Computed values

crystal; symmetry; method; result
CuAu₈Ga₂; C2/m, No. 12; r²SCAN; worst-axis ρ0λ 22.0 ×10⁻¹⁶ Ω m²
C5H6AgN3O2; Fdd2; r2SCAN+rVV10; "mean Bader basin volume V_Bader of Ag 23.5 Å³; mean Bader basin volume V_Bader of C 7.7 Å³; mean Bader basin volume V_Bader of O 15.6 Å³; mean Bader basin volume V_Bader of N 13.4 Å³; mean Bader basin volume V_Bader of H 5.7 Å³"
Tl3Y3NpS8; R-3m; r2SCAN+rVV10 shifted to the HSE06 gap; "calculated absorption onset energy minus bandgap 0.59 eV; photon energy at which the direct absorption coefficient reaches 10 μm⁻¹ 3.46 eV; α_direct at λ = 589 nm 0.0073 per μm; ideal PCE at 0.5 μm absorber thickness (direct transitions only) 7.5 %"
TlRuSbO6; P312; r²SCAN; "magnitude of ms(Ru) with SOC 1.15 Bohr magnetons; net spin moment with SOC 2.00 μB per formula unit"
MnPd8Cu2; C2/m; r²SCAN; "single-crystal elastic constant C11 256 GPa; single-crystal elastic constant C12 155 GPa; single-crystal elastic constant C13 103 GPa; single-crystal elastic constant C22 215 GPa; single-crystal elastic constant C23 149 GPa; single-crystal elastic constant C33 262 GPa"
K2LiBS3; C2; r²SCAN; energy separation between the two highest valence bands 0.10 eV
La₃Au₈Ga₃; C2/m, No. 12; r²SCAN; incompressibility 97 GPa
γ-Li₃PO₄; -; r²SCAN; "mean net atomic charge of Li from Bader analysis 0.90 e; mean net atomic charge of P from Bader analysis 3.87 e; mean net atomic charge of O from Bader analysis -1.64 e"
MnSi₂; I4/mmm, No. 139; r²SCAN; incompressibility 175 GPa
NaCaBiCl₆; P3̄1c, No. 163; r2SCAN+rVV10 shifted to the HSE06 gap; "ordinary-ray index of refraction at a wavelength of 589 nm 1.92; nc(589 nm) 1.88"
NH₄SbF₆; C2/c, No. 15; r2SCAN+rVV10; volume per atom 10.2 Å³ per atom
MgHfFe₄; F4̄3m, No. 216; r²SCAN; "reflectivity for light of wavelength 450 nm 46 %; reflectivity for light of wavelength 550 nm 56 %; reflectivity for light of wavelength 633 nm 56 %; reflectivity for light of wavelength 650 nm 56 %"